- monoclinic BaYAgO₃ in #11: DFT-r2SCAN Vzz at the Ag nucleus -21.4 ×10²¹ V/m², (Vxx − Vyy)/Vzz at the Ag site 0.05, Vzz at the Ba nucleus -25.8 ×10²¹ V/m², (Vxx − Vyy)/Vzz at the Ba site 0.77, Ba quadrupolar coupling magnitude 147 MHz, highest-frequency Ba NQR line 80.5 MHz
- monoclinic YbCoB₅O₁₀ in #14: r²SCAN+U Vzz at the Co nucleus 7.12 ×10²¹ V/m², (Vxx − Vyy)/Vzz at the Co site 0.67, Co quadrupolar coupling magnitude 72.3 MHz, highest-frequency Co NQR line 14.8 MHz